Task: estimate the DD-PBE0 on HSE06 geometries result for the Ga_Si-Mn_i associate in diamond cubic elemental silicon (space group No. 227) (charge 0, spin 2, about Cs symmetry, nucleus: Ga with 4 Si at 2.34 to 2.47 Å and 1 Mn at 2.49 Å, part of the defect, 2.49 Å from the atom with the most spin).
Answer: net unpaired spin inside the atomic Voronoi polyhedron 0.059 electrons